Simulation summary

According to DFT-PBEsol, RuPN (Pmn21) has a mixing enthalpy with respect to Pnnm RuN2 and Pnnm RuP2 of -24.48 meV/atom.